DFT results

With r2SCAN, we obtain for Ti2Mn2RhIrSi2 [P-4m2] a pressure coefficient of the band gap dE_g/dP of -5.3 meV/GPa, a calculated hydrostatic deformation potential of the gap (dE_g/dlnV) of 1.31 eV, a calculated logarithmic volume derivative of the minimum direct bandgap of 1.31 eV and a bulk modulus of 249 GPa.

With r2SCAN, we obtain for gunningite (ZnSO4·H2O) a pressure coefficient of the band gap dE_g/dP of 75.4 meV/GPa, a calculated hydrostatic deformation potential of the gap (dE_g/dlnV) of -4.27 eV, a calculated logarithmic volume derivative of the minimum direct bandgap of -4.27 eV and a bulk modulus of 56.6 GPa.